DFT results

According to DFT-r2SCAN, Al substituting for Ni at the Σ5 (310)[001] symmetric tilt grain boundary in CsCl-type NiAl (1.29 solute atoms per nm²) has a shortest Al-Ni distance of 2.24 Å, a shortest Al-Al distance of 2.63 Å and an expansion normal to the boundary, relative to the clean one of 0.04 Å.